DFT results

MACE-MPA-0 (machine-learned potential) predicts that TaP₄(101) (P4/mmm) (5.4 Å film) has a surface energy of 0.69 J/m².
PET-OMat-S (machine-learned potential) predicts that BaLaBiCl₈ (C2) has an energy of formation of -2.08 eV per atom.
LDA gives a 2D sheet of HfPtSe₂Te₂ (Pm) (2 layers) a density of states within about 0.2 eV of the Fermi level of 0.256 states/eV per atom.
r2SCAN predicts that Si3C (Imm2) has a density of states within about 0.2 eV of the Fermi level of 0.085 states/eV per atom.
r2SCAN predicts that Al-site Sn (Sn_Al) (site 1 of 5) in GaAl₅Sb₆ (P3m1) (1 in 15) has a lattice constant a of 4.401 Å, a lattice constant c of 21.41 Å, a mean distance from the doped site to its 4 nearest neighbours of 2.871 Å and a change in volume per atom of 1.685 %.
PBEsol predicts that a (11-20) film of HgCdSe2 (about 9 Å thick, with S for the outermost Se) has an ionization potential of 5.77 eV.
PBEsol predicts that Co substituting for Y in Ga3YN4 (P-43m) (1 in 4) (remark: doubtful) has a net spin moment of the cell of 4 μB and a largest spin moment on one atom of 2.486 μB.
PBE gives neutral interstitial In (Inᵢ) in In₅NAs₄ (Cm) (30-atom cell) a density of states within about 0.4 eV of the Fermi level of 0.119 states/eV per atom.